Simulation summary

Hf1 S6 Zr2 (P-31m), lattice fixed to that of HfTi₂S₆; PBE0; calculated minimum direct energy gap 2.774 eV
ordered Cd₀.₅Zn₀.₅Se₀.₇₅Te₀.₂₅ (C2); B1WC; calculated minimum direct energy gap 1.579 eV
Hf4 S9 Se1 Sn1 (P3m1), under 2 GPa pressure; HSE06+D3; calculated minimum direct energy gap 2.187 eV; directional harmonic mean hole mass ⟨1/mh*⟩⁻¹ 0.316 m_e
ordered In₀.₅Ga₀.₅S₀.₅Se₀.₅ (R3m), (0001) plane strained biaxially by +0.8%; r²SCAN0; calculated minimum direct energy gap 2.284 eV
ordered CaHf₀.₅Ti₀.₅O₃ (I4/m); evGW0@PBEsol; calculated minimum direct energy gap 5.374 eV
carbon dioxide (CO₂) (Cc); evGW0@r²SCAN; calculated minimum direct energy gap 11.34 eV
Bi1 Se3 Sn1 (R-3), (0001) plane strained biaxially by -1.6%; optB88-vdW; calculated minimum direct energy gap 0.295 eV
Be2 Cd3 S5 (Imm2), lattice fixed to that of Cd₃Be₂Se₅; DD-r²SCANH; calculated minimum direct energy gap 2.837 eV
Ca4 O5 S3 Sn2 (Pm), biaxially strained by +1% in the (001) plane, cell otherwise fixed; PBE0-1/3; calculated minimum direct energy gap 3.148 eV
Cd5 Mg1 Se1 Te5 (P3m1), lattice fixed to that of MgZn₅SeTe₅; hybrid DFT (HSE06); calculated minimum direct energy gap 1.937 eV
Hf1 O8 Sn3 (P2), under 12 GPa pressure; HSE06@PBE; calculated minimum direct energy gap 4.673 eV
Ga1 Hg2 Na1 S4 (I-42m), (001) plane strained biaxially by +0.75%; DD-r²SCANH; calculated minimum direct energy gap 1.838 eV
C18H8Se4 (P21/c), on the lattice of C18H8S4; DSH; calculated minimum direct energy gap 3.062 eV
ordered Cd₀.₈₇₅Hg₀.₁₂₅S₀.₇₅Se₀.₂₅ (P3m1); hybrid DFT (HSE06); calculated minimum direct energy gap 1.191 eV
C₂H₃P₅O₂ (P2₁2₁2₁); DFT (LDA); calculated minimum direct energy gap 1.297 eV
C₁₆H₂₂O₈ (P-1); DD-r²SCANH; calculated minimum direct energy gap 5.766 eV